GaN, vacancy-Ca pair (VN–CaGa), charge +1, spin 1/2, about Cs symmetry, nucleus: Ga with 4 N at 1.92 to 1.98 Å, 3.02 Å from the atom with the most spin, mean of 2 alike; PBEsol on HSE06 geometries (remark: rough, as it's sensitive to the k-mesh; the isotropic part lacks core polarization); gallium-69 contact hyperfine constant 31.9 MHz; axial hyperfine coupling constant b of ⁶⁹Ga (with A∥ = a + 2b) 1.96 MHz